Task: estimate the SevenNet-0 (machine-learned potential) result for tetragonal NaLiSeO4 in I-4.
Answer: C44 13.91 GPa, Poisson's ratio (Voigt–Reuss–Hill average) 0.340, polycrystalline longitudinal elastic wave velocity v_l 4.175 km s⁻¹, v_t (polycrystal) 2.057 km s⁻¹ and Debye temperature from elastic wave velocities 275.3 K

Q: What does SevenNet-0+D3(BJ) (machine-learned potential) give for ThOHBr in R-3m?
A: The shear modulus (VRH average) is 16.68 GPa, the VRH-averaged elastic modulus E is 45.35 GPa, the C11 is 150.7 GPa, the C12 is 48.54 GPa, the C13 is 17.71 GPa and the C33 is 66.31 GPa.